formula; symmetry; method; energy relative to the ordered I4̄m2 structure [meV atom⁻¹]
InGa2As3; C222; GGA-PBEsol; -0.685
Hg3SeTe2; C2221; WC; -2.634